Simulation summary

## TiTa2VC4 (R3m)
DFT (r2SCAN) results
electronic DOS in a window of about ±0.2 eV centered on the Fermi energy: 0.374 states/eV per atom

## SmAg2Ge2 (I4/mmm), -2% equibiaxial strain in (001)
mTASK results
electronic DOS in a window of about ±0.2 eV centered on the Fermi energy: 1.242 states/eV per atom
spin polarization near E_F: 81.07 %
highest spin magnetic moment among all atomic sites: 5.455 μB

## CrFe3Te4 (P-43m), -3% equibiaxial strain in (001)
DFT-PBEsol results
electronic DOS in a window of about ±0.2 eV centered on the Fermi energy: 1.302 states/eV per atom
spin polarization near E_F: -37.03 %
highest spin magnetic moment among all atomic sites: 2.044 μB
MAE (positive for easy axis): 0.044 meV atom⁻¹
magnetocrystalline anisotropy energy density (positive for an easy axis): 0.325 MJ/m³
atomic orbital magnetic moment (most magnetic element): 0.124 μB

## D03 trimanganese silicide
DFT (r2SCAN) results
electronic DOS in a window of about ±0.2 eV centered on the Fermi energy: 0.573 states/eV per atom
average Fermi velocity: 2.631 10⁵ m/s
spin polarization near E_F: 59.70 %
highest spin magnetic moment among all atomic sites: 2.856 μB
measured: ordered moment 2 μB (Heusler type, for Mn, Mn I site, approximate)

## TiPdSi2 (P4/mmm), +2% equibiaxial strain in (001)
DFT (LDA) results
electronic DOS in a window of about ±0.2 eV centered on the Fermi energy: 0.474 states/eV per atom
strain energy E_s: 6.739 meV atom⁻¹
mean in-plane stress σ_∥ (positive = tensile): 3.754 GPa

## Mn2CoSn (F-43m)
LAK results
electronic DOS in a window of about ±0.2 eV centered on the Fermi energy: 0.158 states/eV per atom
average Fermi velocity: 10.51 10⁵ m/s
spin polarization near E_F: 94.91 %
highest spin magnetic moment among all atomic sites: 3.838 μB

## Sn3Se4Te2 (Cm), at 4.5 GPa
r2SCAN+rVV10 results
electronic DOS in a window of about ±0.2 eV centered on the Fermi energy: 0.332 states/eV per atom

## VPd2Au (Cmcm)
hybrid DFT (HSE06) results
remark: not the ground state
electronic DOS in a window of about ±0.2 eV centered on the Fermi energy: 0.386 states/eV per atom
spin polarization near E_F: 44.72 %
highest spin magnetic moment among all atomic sites: 2.376 μB

## Nb6NiCu (Pm-3)
HISS+SOC results
electronic DOS in a window of about ±0.2 eV centered on the Fermi energy: 0.987 states/eV per atom

## hexagonal tungsten carbide, (11-20)-plane biaxial strain: +1.5%, cell clamped out of plane
HSEsol results
electronic DOS in a window of about ±0.2 eV centered on the Fermi energy: 0.085 states/eV per atom
strain energy E_s: 15.66 meV atom⁻¹
mean in-plane stress σ_∥ (positive = tensile): 15.97 GPa

## ScZr2Ag3Al3 (Amm2)
MVS results
electronic DOS in a window of about ±0.2 eV centered on the Fermi energy: 0.487 states/eV per atom

## ZrTi2Pt (Ama2)
DFT (r2SCAN) results
electronic DOS in a window of about ±0.2 eV centered on the Fermi energy: 1.199 states/eV per atom

## TiNb3C4 (Pmm2), at the lattice parameters of TiNb3B4
DFT-PBEsol results
electronic DOS in a window of about ±0.2 eV centered on the Fermi energy: 0.449 states/eV per atom

## VTaSiC3 (P3m1)
BLYP results
electronic DOS in a window of about ±0.2 eV centered on the Fermi energy: 0.473 states/eV per atom

## TiCu2 (Cmmm)
DFT-PBEsol results
electronic DOS in a window of about ±0.2 eV centered on the Fermi energy: 0.885 states/eV per atom

## InGa2AuP4 (P-42m)
HLE17 results
electronic DOS in a window of about ±0.2 eV centered on the Fermi energy: 0.464 states/eV per atom